| compound | symmetry | system | functional | remark | net spin on the atom (in its Voronoi cell) [electrons] |
|---|---|---|---|---|---|
| polar orthorhombic HfO₂ | Pca2₁, orthorhombic | Si incorporated on the Hf sublattice paired with Zr incorporated on the Hf sublattice, charge -1, spin 1/2, about C1 symmetry, nucleus: Si with 3 O at 1.68 to 1.71 Å, part of the defect and with the most spin | r2SCAN on HSE06 geometries | the electron may be partly the host's own | 0.600 |